DFT results

## monoclinic HfO2 (P21/c), La on Hf's site next to W on Hf's site, charge -1, spin 1, about C1 symmetry, nucleus: Hf with 7 O at 1.98 to 2.35 Å, 3.46 Å from the atom with the most spin
r2SCAN on HSE06 geometries results
remark: hardly checked against measurements for such a metal; the isotropic part lacks core polarization
isotropic hyperfine coupling constant of ¹⁷⁷Hf: 4.42 MHz
¹⁷⁷Hf dipolar HFC A_dip (A∥ = A_iso + 2A_dip): 0.41 MHz

## HfO4Zr (Pc, #7), C-La pair (C_{O}–La_{Zr}), polar orthorhombic phase, Hf and Zr in alternate (001) planes, charge 0, spin 1/2, on the O site with 1 Hf and 2 Zr at a mean 2.11 Å, about C1 symmetry, nucleus: Hf with 6 O at 1.99 to 2.28 Å and 1 C at 2.16 Å, 2.16 Å from the atom with the most spin
DD-PBE0 on HSE06 geometries results
remark: the isotropic part lacks core polarization
isotropic hyperfine coupling constant of ¹⁷⁷Hf: -12.5 MHz
¹⁷⁷Hf dipolar HFC A_dip (A∥ = A_iso + 2A_dip): 0.56 MHz